Calculated properties

Task: estimate the HSE12s result for Ti_Ca in SrCaCuGe2Si (Fmmm) (1 out of 4).
Answer: mean density of states in a window of roughly ±0.4 eV centred on E_F 0.156 states/eV per atom, spin polarization around the Fermi energy -3.28 %, total magnetic moment per cell 1.92 μB and largest local spin magnetic moment μ_spin 1.801 μB

Q: What does SOGGA give for Co substituting for Nb in Nb3Se4 (P63/m) (1 in 12)?
A: The mean density of states in a window of roughly ±0.4 eV centred on E_F is 0.443 states/eV per atom, the spin polarization around the Fermi energy is -9.51 %, the total magnetic moment per cell is 1.285 μB and the largest local spin magnetic moment μ_spin is 1.208 μB.